Formula & Space group & Case & Functional & Remark & Result \\
\hline
TiW3Cu4 & I4mm & - & vdW-DF-cx & - & computed energy gap 0.0 eV \\
half-Heusler MgAuSn & - & neutral Sn vacancy, 24-atom cell, μ_i = μ_i(pure element) & r2SCAN+rVV10 & doubtful: it includes the strain energy of another functional's geometry & defect formation enthalpy ΔH_f 2.0 eV \\
ScTaN2 & P6_3/mmc & neutral N vacancy, 32 atoms/cell & DFT (PBE) & - & DOS within ~0.4 eV of E_F 0.168 states/eV per atom \\
fluorite-type PtSn2 & - & neutral antisite Sn on the Pt sublattice, 24 atoms/cell & DFT (PBEsol) & doubtful & DOS within ~0.4 eV of E_F 0.490 states/eV per atom \\
SnPtS2Se2 & - & sheet & DFT (PBEsol) & - & cell parameter a 3.665 Å; unit-cell parameter b 6.321 Å; avg. NN distance r_NN 2.463 Å; height difference Δz between the highest and lowest atoms 3.105 Å; mean Se–neighbor distance (3 nearest neighbors) 2.623 Å \\
PdSn & Pnma & (100) slab, 12.2 Å slab & r2SCAN meta-GGA & - & E_vac − E_F 4.5 eV \\
CsBe2BO3F2 & R32 & neutral Be interstitial, 36-atom cell, μ_i = μ_i(pure element) & r2SCAN meta-GGA & doubtful: it includes the strain energy of another functional's geometry & defect formation enthalpy ΔH_f 3.4 eV \\
ordered W0.5Mo0.5Te2 & Pm & Sb-for-Te substitution (site 4 of 8), site fraction 1/16 & PBE+D3(BJ) & - & energy of substitution 0.6 eV \\
LaLuO3 & P2_1/m & (100) slab, 11.9 Å slab & MACE-MPA-0 (machine-learned potential) & - & surface energy 0.6 J/m^2 \\
CsKO & F-43m & (110) slab, 9.3 Å slab & DFT-LDA & - & surface energy 0.2 J/m^2 \\
Be2CdZnTe2Se2 & Cm & - & HSE06 hybrid DFT & - & computed energy gap 2.3 eV \\
ordered Hf0.9Zr0.1 & P-6m2 & neutral Zr vacancy, 40 atoms/cell & DFT (PBEsol) & - & DOS within ~0.4 eV of E_F 0.929 states/eV per atom \\
ordered Hf0.5Ti0.5Si & P2_1/m & (010) slab, 9.2 Å slab & DFT (PBEsol) & - & avg. NN distance r_NN 2.490 Å; slab thickness between the outermost nuclei 7.566 Å; shortest nearest-neighbor distance 2.381 Å \\
NbS2 & P63/mmc & sheet, 3 layers & DFT (PBEsol) & - & E_vac − E_F 6.2 eV \\
AgSb2AlSe5 & P3m1 & nanosheet, 2 layers thick & optB88-vdW & - & computed energy gap 0.0 eV \\
Cd3ZnS2Se2 & P3m1 & neutral antisite Cd on the Se sublattice (next to 1 Cd and 3 Zn), 32 atoms/cell & HSE06@PBE & - & computed maximum bandgap in the neighbourhood of the Fermi energy 1.224 eV; computed HOMO-LUMO energy gap ΔE_HL 0.409 eV \\
Sr2TiSnO6 & I4/m & (100) slab, 5.6 Å slab & DFT (PBE) & - & EA 2.4 eV \\
YInAlGaO6 & R3 & - & DFT (PBEsol) & - & effective mass of electrons 0.32 m_e \\
InGa2P3 & P3m1 & neutral H interstitial, 24-atom cell & r2SCAN meta-GGA & - & maximum host-atom displacement 0.500 Å \\
ordered In0.5Ga0.5N & P3m1 & (11-20) slab, 10.1 Å slab & HSE06@PBE & - & EA 4.4 eV \\
Ge3N4 & P31c & neutral N vacancy (site 2 of 4), 28-atom cell, Ge-rich & DFT (PBEsol) & - & defect formation enthalpy ΔH_f 2.6 eV \\
TaNbN & P1 & - & DFT (PBEsol) & - & ρ 12.12 g/cm3; avg. NN distance r_NN 2.140 Å; cell parameter a 4.935 Å; unit-cell parameter b 5.252 Å; unit-cell edge length c 5.262 Å; mean Nb–neighbor distance (3 nearest neighbors) 2.152 Å \\
Pt12PdAu2 & C2/m & - & DFT (PBEsol) & - & volume 15 Å3/atom \\
rhombohedral Bi2Se3 & - & nanosheet, 3 layers thick & r2SCAN meta-GGA & - & EA 5.0 eV \\
GeTe & - & sheet & r2SCAN meta-GGA & - & EA 3.4 eV \\
InAl4Sb5 & R3m & - & r2SCAN meta-GGA & - & computed energy gap 1.1 eV \\
Si2CGe & P6_3mc & neutral antisite Ge on the Si sublattice (4-fold site), 32-atom cell, μ_i = μ_i(pure element) & PET-OMAD-S (machine-learned potential) & - & defect formation enthalpy ΔH_f 0.5 eV \\
Ga3AlAsN3 & Pm & - & DFT (PBEsol) & - & volume 14 Å3/atom \\
Zr2Ag & I4/mmm & (001) slab, 17.9 Å slab & DFT (PBE) & - & E_vac − E_F 3.8 eV \\
ZnCd3TeSe2S & Cm & - & rSCAN & doubtful: it includes the strain energy of another functional's geometry & mixing energy relative to Zn4TeSe2S and Cd4TeSe2S in the P-42m structure 8.433 meV/atom \\
Ga2AlSb3 & Imm2 & (010) slab, 19.5 Å slab & PBE0@PBE & - & EA 3.5 eV \\
FeB-type TiSi & Pnma & Al-for-Si substitution, site fraction 1/16 & DFT (PBE) & - & cell parameter a 6.547 Å; unit-cell parameter b 3.656 Å; unit-cell edge length c 5.024 Å; average distance from the dopant site to its 9 nearest neighbors 2.629 Å; change in average atomic volume 0.816 % \\